First-principles data

Q: What does PET-MAD-S 1.6+D3(BJ) (machine-learned potential) give for ordered W0.5Mo0.5O2 (P-6m2) (+0.5% strain applied along the [1-100] axis)?
A: The minimum optical phonon frequency ω_min at the Γ point (imaginary modes negative) is 24.08 cm^-1.

Task: estimate the DFT-PBEsol result for ThAsSe (P4/nmm).
Answer: minimum optical phonon frequency ω_min at the Γ point (imaginary modes negative) 59.11 cm^-1

Task: estimate the r2SCAN+D3(BJ) result for NbWO4 (Cmmm) (remark: doubtful: it includes the strain energy of another functional's geometry).
Answer: heat of formation -2.35 eV atom⁻¹

Q: What does DFT-r2SCAN give for Ba3Al2Sn2 (Immm) (biaxial ε∥ = +0.8%, (001) plane)?
A: The maximum distance from Al to its first-shell neighbors is 2.779 Å and the strain perpendicular to the (001) plane is -0.458 %.

Q: What does AM05 give for platinum (P = 15 GPa)?
A: The density of electronic states g(E) within roughly 0.2 eV on either side of the Fermi level is 1.649 states/eV per atom and the average Fermi velocity is 4.660 10⁵ m/s.

Q: What does PW91 give for hafnium diselenide (P42/nmc)?
A: The atomic volume is 23.9 Å^3/atom.

Task: estimate the EAM (force field) result for TaW5Mo2 (Pm) (biaxial ε∥ = +2%, (010) plane).
Answer: atomic volume 16.4 Å^3/atom

Q: What does DFT-PBEsol give for MoVC2 (P-3m1)?
A: The atomic volume is 9.7 Å^3/atom.